short-circuited stack of SrO-ended SrRuO3(001) bottom electrode, tetragonal P4mm BaTiO3 (001) film and SrO-ended SrMoO3(001) top electrode, 17 cation planes thick, ending in TiO2, cubic perovskite SrRuO3 and cubic perovskite SrMoO3 strained to fit the film, abrupt single-domain model, polarized away from the top interface, reached by spontaneous reversal from the opposite polarity, planes counted from the interface that the polarization points away from by r²SCAN+rVV10 (remark: not checked against measurements) -> density of states at the Fermi level in cation plane 1 0.076 per eV per cation, density of states at the Fermi level in cation plane 2 0.0011 per eV per cation, density of states at the Fermi level in cation plane 3 0.0040 per eV per cation, density of states at the Fermi level in cation plane 4 4.8e-05 per eV per cation, density of states at the Fermi level in cation plane 5 0.00025 per eV per cation, density of states at the Fermi level in cation plane 6 2.9e-06 per eV per cation
N on O's site with added H near the interface of amorphous Al2O3 on β-Ga2O3(-201), 1.1 Å deep, β-Ga2O3 side of interface 1 by DFT-HSE06 (remark: one site in one model; the passivant doesn't stay bonded at the defect; includes a wider rearrangement of the stack; this method missed its lab check) -> transition level above valence band of β-Ga2O3 (+2/0) 1.64 eV
non-crystalline In–Ga–Zn oxide with [In]:[Ga]:[Zn] = 1:4:1, O atom (neighbours Ga at 1.96 Å (which has 4 O), Ga at 1.96 Å (4 O), In at 2.19 Å (5 O), Zn at 2.21 Å (5 O); 3.25 Å from the defect) at interstitial H (charge -1; as H on metal; nearest metals In at 1.8 Å, In at 3.0 Å, Ga at 3.1 Å, Ga at 3.2 Å and Ga at 3.2 Å) by DFT-r2SCAN (remark: such values missed their lab check; a learned potential made the glass; usually not the lowest form at this charge; includes a lasting rearrangement of the glass) -> quadrupole coupling C_Q of ¹⁷O -3.20 MHz, field-gradient asymmetry η 0.66
baddeleyite-type HfO2, substitutional vanadium on the hafnium site, charge -2, spin 3/2, about C1 symmetry, nucleus: O with 2 Hf at 1.99 to 2.01 Å and 1 V at 2.09 Å, 2.09 Å from the atom with the most spin by DD-PBE0 on HSE06 geometries -> isotropic ¹⁷O hyperfine coupling a 1.57 MHz, axial ¹⁷O hyperfine coupling b (A∥ = a + 2b) 0.54 MHz, quadrupole coupling eQVzz/h of ¹⁷O -0.60 MHz, net spin on the atom (in its Voronoi cell) 0.033 electrons
beta-Si3N4 (P63/m), B on Si's site next to Hf on Si's site, charge 0, spin 1/2, about Cs symmetry, nucleus: Si with 4 N at 1.69 to 1.76 Å, 1.76 Å from the atom with the most spin by r²SCAN on HSE06 geometries (remark: the isotropic part lacks core polarization) -> isotropic ²⁹Si hyperfine coupling a 22.6 MHz, axial ²⁹Si hyperfine coupling b (A∥ = a + 2b) 0.40 MHz
the gas-phase dissociative electron attachment e⁻ + CrCp(CO)(NO) → Cr(CO)(NO) + Cp⁻ by r²SCAN-D4//ωB97X-D3(BJ) (remark: not checked against measurements) -> thermochemical threshold energy at 0 K 2.15 eV
elementary step SiFI* → SiI* + F* on the Si-terminated (210) surface of HfSi (cell with b < c < a) by r²SCAN+rVV10//rev-vdW-DF2 (remark: the same calculation in rev-vdW-DF2 missed its lab check) -> activation barrier from the adsorbed reactant 0.46 eV
clean GaAs(110), Si atom (bonded to H and 3 N) of intact adsorbed SiH(NMe2)3, at a coverage of 0.74/nm² by PBEsol ΔSCF on r²SCAN+rVV10 geometries (remark: not checked against measurements) -> core-level Si 2p3/2 binding-energy shift (relative to Si bonded to H and 3 N in gaseous SiH(NMe2)3) 0.53 eV
zinc-blende BP, fluorine interstitial (F_i), net charge +1 e by r²SCAN + T-matrix (remark: not checked against measurements; rough, as an atom is too loosely held to be harmonic; its structure depends on the supercell's size) -> lowest resonant phonon-scattering frequency (sharp or broad, from the scattering phase shifts) 0.94 THz
near-interface W_Ga in an a-Al2O3/a-InGa3Zn2O8 stack, 0.6 Å deep in the a-InGa3Zn2O8 layer measured from interface 1, bonded to 4 O by HISS (remark: one site in one model; one charge is only metastable; the glass itself may hold the carrier; includes a wider rearrangement of the stack; a lower state of another sort isn't counted; not converged with the cell's size) -> transition level above valence band of amorphous InGa3Zn2O8 (+3/+2) 3.95 eV, transition level above valence band of amorphous InGa3Zn2O8 (+3/+1) 3.91 eV
an extra Pt atom in amorphous Pd80Si20, relaxed from the largest voids, mean over sites by RPBE on r²SCAN geometries (remark: not checked against measurements; a learned potential made the glass) -> solution energy (against bulk Pt) 0.42 eV
amorphous In-Ga-Zn oxide (In:Ga:Zn = 2:3:1), O atom (bonded to 1 In, 1 Ga and 1 Zn; 2.02 Å from the defect) at interstitial H (charge -1; as a hydroxyl; nearest metals Ga at 2.3 Å, Zn at 2.5 Å, Zn at 2.8 Å, Ga at 2.9 Å and In at 2.9 Å) by HSE06 on r²SCAN geometries (remark: such values missed their lab check; a learned potential made the glass; it may ionize in a larger cell; metals trap two of the electrons, and in HSE06 such forms are almost never as stable as charge +1) -> quadrupole coupling C_Q of ¹⁷O 4.43 MHz
bixbyite Sc2O3, zirconium–vacancy defect pair (Zr_Sc–V_Sc), charge -2, on the Sc site with 6 O at 2.12 Å and the Sc site with 6 O at 2.08 to 2.16 Å, atom: O with 3 Sc at 1.97 to 2.08 Å, 2.4 Å from the defect by PBEsol ΔSCF on r²SCAN geometries (remark: such values missed their lab check) -> core-level O 1s binding-energy shift (relative to the perfect crystal) -1.13 eV
a-GaZnO (Ga:Zn = 5:1), O atom (neighbours Ga at 1.86 Å (which has 4 O), Ga at 1.93 Å (3 O), Ga at 1.94 Å (5 O); 2.71 Å from the defect) at an O vacancy holding one H (charge 0; as H on metal; the missing O was bonded to 2 Ga and 1 Zn; nearest metals Ga at 1.6 Å, Zn at 2.1 Å, Ga at 2.8 Å, Ga at 3.1 Å and Ga at 3.2 Å) by DFT-r2SCAN (remark: not checked against measurements; a learned potential made the glass; this form is never the stable one in HSE06) -> isotropic ¹⁷O hyperfine coupling -105 MHz, principal ¹⁷O hyperfine value (smallest in size) -92.0 MHz, principal ¹⁷O hyperfine value (middle in size) -93.0 MHz, principal ¹⁷O hyperfine value (largest in size) -129 MHz
clean Al(111), reaction GaMe3 → GaMe2* + Me* (dissociative adsorption), in-plane supercell area 1.10 nm² by r²SCAN+rVV10 -> zero-point correction to the activation barrier (from the adsorbed state) -0.02 eV, zero-point correction to the transition-state energy (relative to the separated reactants) 0.02 eV, zero-point correction to the adsorption energy before reaction 0.04 eV, zero-point correction to the reaction energy (from the separated reactants to the product) 0.01 eV
MgO, boron–titanium defect pair (B_Mg–Ti_Mg), charge 0, spin 3/2, about C1 symmetry, nucleus: O with 4 Mg at 1.97 to 2.08 Å and 1 Ti at 2.08 Å, 2.08 Å from the atom with the most spin by PBEsol on HSE06 geometries (remark: a state with opposed spins is lower; the ground state is unsure) -> isotropic ¹⁷O hyperfine coupling a -14.0 MHz, axial ¹⁷O hyperfine coupling b (A∥ = a + 2b) -2.89 MHz, quadrupole coupling eQVzz/h of ¹⁷O 2.09 MHz, net spin on the atom (in its Voronoi cell) 0.073 electrons
interstitial hydrogen near the interfaces of Si3N4 with the two polar faces of GaN, interface 1: Ga-face GaN(0001)/Si3N4, 3.7 Å into GaN, coordination: 1 N (q = +1), 2 Ga (q = -1) by DFT-HSE06 (remark: one site in one model; a metastable level; the H stays a proton, with its electrons on the stack's own atoms; its depth differs with its charge; this method missed its lab check) -> transition level above valence band of GaN (0/-1) 2.39 eV, transition level below conduction band of GaN (0/-1) 0.82 eV, transition level above valence band of amorphous Si3N4 (0/-1) 1.84 eV, transition level below conduction band of amorphous Si3N4 (0/-1) 2.61 eV
gaseous Rh(C5Me5)(C2H4), name: (ethylene)(pentamethylcyclopentadienyl)rhodium by binary-encounter-Bethe (BEB) theory on G0W0 levels//ωB97X-D3(BJ) (remark: not checked against measurements) -> electron-impact ionization rate coefficient (Maxwellian electrons, kT = 2 eV) 2.9e-15 m³/s, electron-impact ionization rate coefficient (Maxwellian electrons, kT = 3 eV) 1.5e-14 m³/s, electron-impact ionization rate coefficient (Maxwellian electrons, kT = 5 eV) 7.4e-14 m³/s, electron-impact ionization rate coefficient (Maxwellian electrons, kT = 10 eV) 3.3e-13 m³/s
one Cl atom on free-standing monolayer 1H-WS2 with a double S vacancy spanning both faces at minimum separation by rev-vdW-DF2 on r²SCAN+rVV10 geometries (remark: r2SCAN+rVV10 missed the one such barrier measured; bonds of the sheet break open; partly strain, at r2SCAN+rVV10's lattice constant) -> energy relative to the free atom (at the transition state for passing through) 0.68 eV, energy relative to ½ Cl2 (at the transition state for passing through) 2.10 eV, energy relative to an adatom on the pristine sheet (at the transition state for passing through) 1.65 eV
a-InZnO (In:Zn = 1:1), O atom (bonded to 4 In; 3.31 Å from the defect) at interstitial H (charge +1; as a hydroxyl; nearest metals In at 2.6 Å, In at 2.6 Å, In at 2.8 Å, Zn at 2.9 Å and Zn at 3.1 Å) by HSE06 on r²SCAN geometries (remark: such values missed their lab check; a learned potential made the glass) -> quadrupole coupling C_Q of ¹⁷O 2.63 MHz
AlAs (F-43m), substitutional S on the As site at the As-core 90° Shockley partial, Burgers vector 1/6⟨112⟩, line along ⟨110⟩, glide plane (111), core structure: glide set, with the double-period reconstruction, one defect per 16.1 Å of line by HSE06 on r²SCAN geometries (remark: not checked against measurements; includes the potential of a charged line, which depends on the cell) -> transition level above the bulk valence band (-1/-3, at the core) 1.16 eV
B substituting for Si at the coincidence interface of Si-terminated CoSi2(111) with Ti(0001), one solute atom per 0.86 nm², matched at 7:12 surface cells, rotated by 10.9°, Ti strained by -2.2% and -2.2% by RPBE (remark: not checked against measurements; an idealized interface, with no sites tried inside the Ti; the partner has distorted; may depend strongly on the coverage; the interface was relaxed in a higher electronic state) -> segregation energy from a substitutional site in bulk CoSi2 (negative if bound) (most stable site) -1.37 eV
gaseous HfCl3(OMe), name: trichloro(methoxo)hafnium by binary-encounter-Bethe (BEB) theory on Hartree-Fock orbitals with an ωB97M-V threshold (remark: not checked against measurements) -> total electron-impact ionization cross section at 12 eV 0.133 Å², total electron-impact ionization cross section at 15 eV 1.64 Å²
non-crystalline In–Ga–Zn oxide with [In]:[Ga]:[Zn] = 2:1:3, O atom (bonded to 1 In, 1 Ga and 2 Zn; to 1 In, 1 Ga and 1 Zn without the defect; 3.12 Å from the defect) at an O vacancy holding two H (charge +2; as one H on metal and a hydroxyl; the missing O was bonded to 1 Ga and 3 Zn; nearest metals Zn at 1.9 Å, Zn at 2.0 Å, Zn at 2.3 Å, Ga at 3.1 Å and Zn at 3.4 Å) by HSE06 on r²SCAN geometries (remark: such values missed their lab check; a learned potential made the glass) -> quadrupole coupling C_Q of ¹⁷O -3.77 MHz
hafnon (HfSiO4), fluorine–silicon defect pair (F_O–Si_Hf), charge +2, spin 1/2, about C1 symmetry, nucleus: Hf with 8 O at 2.05 to 2.56 Å, 2.15 Å from the atom with the most spin by DD-PBE0 on HSE06 geometries (remark: the isotropic part lacks core polarization) -> isotropic ¹⁷⁷Hf hyperfine coupling a -16.1 MHz, axial ¹⁷⁷Hf hyperfine coupling b (A∥ = a + 2b) 0.51 MHz
a single C adatom on Nb(100) by RPBE (remark: the same calculation in r2SCAN+rVV10 missed its lab check on barriers) -> hopping diffusion barrier in the easiest direction 1.827 eV
clean Ir(111), C atom (in C5H5; bonded to H and 2 C, and to Ir of the surface; one of 5 alike) of reacted MgCp2 (split into C5H5Mg (on Ir) and C5H5 (on Ir)), at a coverage of 0.98/nm² by r²SCAN on r²SCAN+rVV10 geometries (remark: other products may be lower) -> Bader charge of C (ground state) -0.11 e, Bader charge of C (with the core hole, counting its charge) -1.15 e, adsorbate's gain of Bader electrons with the core hole (which overstates the charge transfer) 0.86, range of the initial-state C 1s shifts over the like atoms (highest less lowest) 0.43 eV
a-GaZnO (Ga:Zn = 2:1), Zn atom (bonded to 4 O; 3.21 Å from the defect) at interstitial H (charge -1; as a hydroxyl; nearest metals Ga at 2.4 Å, Zn at 2.5 Å, Zn at 3.1 Å, Ga at 3.1 Å and Zn at 3.2 Å) by DFT-r2SCAN (remark: such values missed their lab check; a learned potential made the glass; it may ionize in a larger cell; metals trap two of the electrons) -> quadrupole coupling C_Q of ⁶⁷Zn 20.7 MHz, field-gradient asymmetry η 0.48
monolayer MoSe2, etch step ClF3(g) → ClF2 (near the surface, with no covalent bond to it) + F (on 1 Se), where the ClF2 is held as an anion (ClF3 breaking its Cl-F bond), A_cell = 1.51 nm² by r²SCAN+rVV10 (remark: so low a frequency is only rough) -> lower bound on the transition state's imaginary frequency 119 cm-1
AlN, carbon–scandium defect pair (C_N–Sc_Al), charge 0, spin 1/2, about C3v symmetry, nucleus: Al with 3 N at 1.88 to 1.90 Å and 1 C at 1.95 Å, 1.95 Å from the atom with the most spin, mean of 3 alike by PBEsol on HSE06 geometries -> quadrupole coupling eQVzz/h of ²⁷Al 3.18 MHz, net spin on the atom (in its Voronoi cell) 0.009 electrons
ZnSe, lithium–lithium defect pair (Li_Zn–Li_Zn), charge 0, atom: Li with 4 Se at 2.37 to 2.52 Å, part of the defect by r²SCAN ΔSCF (remark: such values missed their lab check, which had only other elements) -> core-level Li 1s binding-energy shift (relative to Li on Zn's site at charge -1) 0.72 eV, initial-state part of the Li 1s shift (relative to Li on Zn's site at charge -1) 0.74 eV, final-state (screening) part of the Li 1s shift (relative to Li on Zn's site at charge -1) -0.02 eV
NH2 adsorbed on bare Ni(100), coverage 1.04 per nm², intact by rev-vdW-DF2 (remark: the same calculation in r2SCAN+rVV10 missed its lab check) -> adsorption energy (negative if bound) -3.37 eV